Rh4NiAg5 (space group P3m1) by HSE06 (remark: doubtful: it includes the strain energy of another functional's geometry) -> ΔEf 0.14 eV atom⁻¹
hexagonal WRh3 (space group P63/mmc) by HSE06 -> density of states within about 0.2 eV of the Fermi energy 0.558 states/eV per atom, GH 151.9 GPa, Hill-averaged Young's modulus 395.0 GPa, stiffness matrix element C11 524.4 GPa, stiffness matrix element C12 201.0 GPa, stiffness matrix element C13 233.6 GPa